Simulation summary

Task: estimate the r2SCAN+SOC result for BaCa3Sn2Bi2 (space group Fmmm) (remark: doubtful: it includes the strain energy of another functional's geometry).
Answer: ΔH_mix relative to Ca2SnBi (P4/mmm) and Ba2SnBi (P4/mmm) 52.32 meV/atom

Task: estimate the PET-OMat-S (machine-learned potential) result for BiSnCaBa (space group Pmmm) (remark: doubtful: the cell and its end members may not have kept one structure).
Answer: ΔH_mix relative to Ca2SnBi (P4/mmm) and Ba2SnBi (P4/mmm) 43.61 meV/atom

Task: estimate the r2SCAN+SOC result for Bi2Sn2CaBa3 (space group Fmmm) (remark: doubtful: it includes the strain energy of another functional's geometry).
Answer: ΔH_mix relative to Ca2SnBi (P4/mmm) and Ba2SnBi (P4/mmm) 41.36 meV/atom